Calculated properties

Formula  Space group  Case  Functional  Result
orthorhombic WRuRhPt  #47  -  r2SCAN  interband ε2 (3 eV) 31; interband ε2 (5 eV) 8.7
tetragonal UBr4F  #87  -  r2SCAN+rVV10  electrons per atom (filled shells, U 6d) 1.8; band centre from the valence band top (filled shells, U 6d) -2.67 eV; electrons per atom (filled shells, U 5f) 2.7; band centre from the valence band top (filled shells, U 5f) -0.75 eV; electrons per atom (filled shells, Br 4p) 5.1; band centre from the valence band top (filled shells, Br 4p) -1.43 eV
monoclinic Na2BeF4  #14  -  r2SCAN  elastic constant (C11) 77.4 GPa; elastic constant (C12) 32.4 GPa; elastic constant (C13) 28.6 GPa; elastic constant (C22) 63.0 GPa; elastic constant (C23) 32.1 GPa; elastic constant (C33) 54.8 GPa
tetragonal Ti4MnIr5  #123  -  r2SCAN  net moment 0.5 μB per atom
cubic SrLaAuSn  #216  Mössbauer signal from 119Sn nuclei  r2SCAN  isomer shift against CaSnO3 or SnO2 (Sn) 1.99 mm/s; quadrupole splitting (Sn) 0.00 mm/s
triclinic MgMn5Ti(PO4)6  #1  -  r2SCAN+U  magnetisation 0.32 T
tetragonal CaLa14Sc  #123  -  r2SCAN  mean Bader charge (Ca) 1.00 e; mean Bader charge (La) -0.05 e; mean Bader charge (Sc) -0.34 e
Ca2Cu  Pnma  -  r2SCAN+rVV10  bulk modulus 26 GPa
orthorhombic Ba2GaGe  #38  -  r2SCAN  quadrupole coupling size (Ge) 27.4 MHz; highest NQR line (Ge) 4.30 MHz
NbTe2  R3m  -  r2SCAN+rVV10  states at the Fermi level per eV per atom of its element (Nb 4d) 0.80; states at the Fermi level per eV per atom of its element (Te 5s) 0.009; states at the Fermi level per eV per atom of its element (Te 5p) 0.16
tetragonal Pr4O4(AsO4)Br  #84  -  r2SCAN  electron mass (in the ab plane) 0.44 m_e; electron mass (along c) 0.58 m_e
monoclinic Mg2PdZnGa  #11  -  r2SCAN  mean Bader basin volume (Mg) 6.5 Å³; mean Bader basin volume (Pd) 29.9 Å³; mean Bader basin volume (Zn) 22.9 Å³; mean Bader basin volume (Ga) 19.1 Å³
orthorhombic MoRh4Ir  #65  -  r2SCAN  elastic constant (C44) 193 GPa; elastic constant (C55) 224 GPa; elastic constant (C66) 192 GPa
tetragonal Ni4In2N  #139  -  r2SCAN  interband ε2 (3 eV) 16; interband ε2 (5 eV) 7.5
tetragonal Ca4Au5In  #123  -  r2SCAN  plasma frequency 5.42 eV; rms Fermi velocity 6.57 ×10⁵ m/s; resistivity times mean free path 12.3 ×10⁻¹⁶ Ω m²; lowest plasma frequency 4.40 eV; highest plasma frequency 5.87 eV; resistivity times mean free path along best axis 11.1 ×10⁻¹⁶ Ω m²
orthorhombic La3RhPd2In2Sn  #38  -  r2SCAN  resistivity times mean free path along worst axis 22.2 ×10⁻¹⁶ Ω m²
Ta2V4Co3C3  C2/c  -  r2SCAN  states at the Fermi level 0.53 per eV per atom
BiCl3  Pnma  -  HSE06  calculated least direct gap 4.46 eV; calculated band gap with spin-orbit coupling 3.55 eV; calculated least direct gap with spin-orbit coupling 3.67 eV
monoclinic Li3(SO3)(OH)  #11  -  r2SCAN+rVV10  electron mass (at 9° from [10−1]) 0.98 m_e; electron mass (along b) 1.1 m_e; electron mass (at 21° from the normal to the bc plane) 3.7 m_e
cubic Ba2MgPoO6  #225  -  HSE06  calculated band gap 2.0 eV
tetragonal Pd4CuGaP  #123  -  r2SCAN  electrons per atom (filled shells, Pd 4d) 9.2; band centre from the Fermi level (filled shells, Pd 4d) -3.83 eV; electrons per atom (filled shells, Cu 3d) 9.7; band centre from the Fermi level (filled shells, Cu 3d) -3.11 eV; electrons per atom (filled shells, Ga 4s) 1.2; band centre from the Fermi level (filled shells, Ga 4s) -7.34 eV
Li3Ni4FeO8  P-1  -  r2SCAN+U  net moment 0.3 μB per atom
trigonal BaPbMgBr6  #163  -  r2SCAN+rVV10  mean Bader charge (Ba) 1.60 e; mean Bader charge (Pb) 1.22 e; mean Bader charge (Mg) 1.72 e; mean Bader charge (Br) -0.76 e
Cu6TaNbSe8  F-43m  -  r2SCAN + spin-orbit coupling  valence spin splitting 0.00 meV; conduction spin splitting 4 meV; conduction spin splitting coefficient α 0.12 eV Å